{"compound": "RbSb4O6I", "space_group": "P6/mmm", "method": "HSE06 with spin-orbit coupling", "band gap with spin-orbit coupling in HSE06 [eV]": 3.12, "spin splitting at the valence edge in HSE06 [meV]": 0.000, "Rashba coefficient of the valence edge in HSE06 [eV Å]": 0.00, "spin splitting at the conduction edge in HSE06 [meV]": 0.000, "Rashba coefficient of the conduction edge in HSE06 [eV Å]": 0.00, "valley splitting of the valence edge in HSE06 [meV]": 0.000}